Simulation summary

[mBEEF] orthorhombic In2AlBSb4 in Pmm2, Ga substitutional on B, 1 out of 4 (remark: doubtful: it includes the strain energy of another functional's geometry): substitution energy = -2.19 eV
[rVV10] monoclinic NbMn2S6 in C2/m: bulk elastic modulus = 42 GPa
[GGA-PBEsol] monoclinic CsRbH2Br3Cl in C2: volume per atom = 31.0 A^3/atom
[PBEsol+DMFT] trigonal IrCo in P-3m1, (10-11) surface plane, 6.6 Å thick film: maximum PM-phase persistent d-shell moment = 1.633 μB, max. instantaneous d moment = 1.888 μB, quasiparticle mass enhancement = 3.460
[SG4] trigonal La2Ag2SiSn in P3m1, (11-20) surface plane, 9.3 Å thick film (remark: doubtful: it includes the strain energy of another functional's geometry): surface energy per unit area = 1.20 J m⁻²
[OFR2] rhombohedral CaB2NbO6 in R-3, neutral native B interstitial, pure-element reservoirs, 40-atom supercell (remark: doubtful: it includes the strain energy of another functional's geometry): ΔE_f = 1.13 eV
[GGA-PBEsol] orthorhombic MgCuSb in Cmc21, Se substitutional on Sb, 1 out of 8: substitution energy = -0.08 eV
[r2SCAN+rVV10] MnPbTeO6 in P312, (11-20) surface, 10.2 Å film (remark: not the ground state): E_vac − E_VBM = 6.59 eV
[PET-OMAD-S+D3(BJ) (machine-learned potential)] tetragonal BaGaAlSe4 in P4/nbm: E_form = -1.14 eV atom⁻¹
[GGA-PBEsol] tetragonal Fe13Co3 in P4/mmm, neutral Fe vacancy (site 1 of 4), simulation box of 32 atoms: density of states within about 0.4 eV of the Fermi energy = 0.830 states/eV per atom, spin polarization near E_F = 13.36 %, largest atomic spin magnetic moment = 2.583 μB
[HSE] trigonal CsYMnBr6 in P312, K substitutional on Cs, 1 out of 6: computed maximum bandgap in the neighbourhood of the Fermi energy = 4.776 eV, computed occupied-unoccupied gap = 4.776 eV, M_tot per cell = 30 μB, largest atomic spin magnetic moment = 4.662 μB
[r²SCAN] MnAl3 in Fmmm: volume per atom = 14.0 A^3/atom